DFT results

Pd₆PtCu₂ (space group P4₂/mnm); r2SCAN meta-GGA; electric field gradient (EFG) Vzz at platinum nuclei -1.62 ×10²¹ V/m²; Pt quadrupolar asymmetry parameter ηQ 0.65
CaIrAs (space group I4₁md); r2SCAN meta-GGA; Ir NQCC (absolute value) 402 MHz; highest pure quadrupole resonance frequency of iridium 222 MHz
BiPdCl6 (space group C2/m); r2SCAN+rVV10 shifted to the HSE06 gap; direct absorption coefficient at 589 nm 40 per μm
VCoRu₂ (space group P4/mmm); r2SCAN meta-GGA; paramagnetic Curie–Weiss temperature 192 K
trigonal GST-124; r2SCAN with spin–orbit coupling (remark: The undoped crystal's own electrons and holes change the coefficient by 10 μV/K or more up to 10¹⁸ per cm³ at 300 K, up to 10¹⁹ at 600 K and up to 10²⁰ at 900 K, and the second set's often at heavier doping and lower temperature too. Those values hang on the gap, and on giving electrons and holes the same relaxation time. r2SCAN usually makes a gap too narrow. HSE06 gives these bands a gap of 0.21 eV); undoped a-axis Seebeck coefficient at 600 K 33 uV/K; undoped a-axis Seebeck coefficient at 900 K 18 uV/K
CaCoAs₂ (space group P4/nmm); r2SCAN with spin–orbit coupling; magnetic anisotropy ΔE 0.27 meV per magnetic atom
LaAuGe (space group P63mc), electrons; r2SCAN with spin–orbit coupling (remark: The undoped crystal's own electrons and holes change the coefficient by 10 μV/K or more up to 10²¹ per cm³ at 300 K, up to 10²¹ at 600 K and up to 10²¹ at 900 K, and the second set's often at heavier doping and lower temperature too. Those values hang on the overlap, and on giving electrons and holes the same relaxation time. r2SCAN can close a real gap); absolute Seebeck coefficient S(T = 900 K) at doping level N = 1e+19 cm⁻³ -7 uV/K
ScV₂Pt₉ (space group P4/mmm); r2SCAN with spin–orbit coupling; magnetocrystalline anisotropy K 0.82 MJ/m³; magnetic anisotropy ΔE 0.47 meV per magnetic atom